Calculated properties

According to r²SCAN-L, the (101) face of tetragonal BaLa<sub>2</sub>O<sub>2</sub> (I4/mmm) (t<sub>film</sub> = 12.2 Å) (remark: doubtful: it includes the strain energy of another functional's geometry) has a surface energy per unit area of 0.56 J/m^2.

According to r²SCAN+D3(BJ)+SOC, a neutral Pt-on-Sn antisite in TiPt6Sn (P4/mmm) (32-atom cell) has a density of states within about 0.4 eV of the Fermi energy of 0.554 states/eV per atom.

According to SevenNet-l3i5 (machine-learned potential), a neutral Ag<sub>Ga</sub> center in rhombohedral Ba<sub>4</sub>Ag<sub>2</sub>Ga (R-3m) (vs. pure elements, 28 atoms/cell) has a formation energy of 0.08 eV.

At the PET-OMAD-S (machine-learned potential) level, the (110) face of tetragonal TiRu<sub>5</sub>Al<sub>4</sub> (P4/mmm) (t<sub>film</sub> = 4.2 Å) shows a surface energy per unit area of 2.45 J/m^2.

At the PBEsol+D3 level, a neutral V<sub>Te</sub> center (site 5 of 6) in trigonal CdHg<sub>5</sub>Te<sub>6</sub> (P3m1) (36-atom supercell) shows a calculated energy separation between the highest filled and lowest empty states of 0.000 eV.

According to DFT-PBEsol, a Ni<sub>Ir</sub> center in monoclinic Mg<sub>3</sub>Ir<sub>2</sub>Cu (C2/m) (substituted fraction x = 1/8) has a substitutional energy of 0.24 eV.

According to OFR2, a neutral C<sub>i</sub> center in tetragonal NiHfP<sub>2</sub> (P4/nmm) (32-atom supercell) (remark: doubtful: the average over energy may be far from the value at the Fermi level itself, and can even change the other way) has a density of states within about 0.4 eV of the Fermi energy of 0.405 states/eV per atom.

According to PBEsol+DMFT, the (010) face of monoclinic LaVOSe<sub>2</sub> (C2/m) (t<sub>film</sub> = 5.8 Å) has a maximum long-time d-shell magnetic moment in the paramagnetic phase of 2.933 μ_B and a largest instantaneous d-shell magnetic moment of 3.070 μ_B.

At the DFT-PBEsol level, tetragonal V<sub>5</sub>Cr<sub>4</sub> (I4/mmm) (remark: without LO-TO splitting) shows a highest Γ-point phonon frequency of 314 1/cm.

According to HSEsol, trigonal CuPd<sub>6</sub>AuSn<sub>4</sub> (P-3m1) has a density of states within about 0.4 eV of the Fermi energy of 0.261 states/eV per atom.

At the DFT-HSE06 level, Ti2PtAgAl2 (11-20) (P-6m2) (6.6 Å thick layer) (remark: doubtful: it includes the strain energy of another functional's geometry) shows a surface energy per unit area of 1.80 J/m^2.

At the DFT-PBEsol level, a (001) film of La3Ga2Ge4 (about 8 Å thick (on the ordered crystal's own axes), with In for the outermost Ga) shows an E<sub>vac</sub> − E<sub>F</sub> of 4.20 eV.